First-principles data

Crystal & Space group & Method & Result \\
\hline
orthorhombic Ca$_{4}$Al$_{5}$Ge$_{6}$ & Cmc2$_{1}$, no. 36 & r2SCAN meta-GGA & average net Bader charge per Ca atom 1.37 e; average net Bader charge per Al atom 1.45 e; average net Bader charge per Ge atom -2.12 e \\
orthorhombic LiNd$_{4}$AgO$_{8}$ & Cmmm, no. 65 & r2SCAN meta-GGA & average net Bader charge per Li atom 0.90 e; average net Bader charge per Ag atom 1.02 e; average net Bader charge per Nd atom 2.18 e; average net Bader charge per O atom -1.33 e \\
monoclinic Zn$_{18}$Al$_{11}$ & Cm, no. 8 & r2SCAN meta-GGA & average net Bader charge per Zn atom -0.28 e; average net Bader charge per Al atom 0.45 e \\
monoclinic La$_{2}$Fe$_{3}$Ge$_{5}$ & C2/m, no. 12 & r2SCAN meta-GGA & average net Bader charge per La atom 1.45 e; average net Bader charge per Fe atom 0.03 e; average net Bader charge per Ge atom -0.60 e \\
CrRh12Ir3 & P4/mmm & r2SCAN meta-GGA & average net Bader charge per Cr atom 1.01 e; average net Bader charge per Rh atom -0.04 e; average net Bader charge per Ir atom -0.18 e \\
Ca3Pb5Br16 & Cm & r²SCAN+rVV10 & average net Bader charge per Ca atom 1.56 e; average net Bader charge per Pb atom 1.20 e; average net Bader charge per Br atom -0.67 e \\
orthorhombic Li$_{2}$AgTcF$_{8}$ & Cmmm, no. 65 & r2SCAN meta-GGA & average net Bader charge per Li atom 0.93 e; average net Bader charge per Ag atom 1.24 e; average net Bader charge per Tc atom 2.46 e; average net Bader charge per F atom -0.69 e \\
monoclinic HgPdF$_{4}$ & P2$_{1}$/c, no. 14 & r2SCAN meta-GGA & average net Bader charge per Hg atom 1.36 e; average net Bader charge per Pd atom 1.33 e; average net Bader charge per F atom -0.67 e \\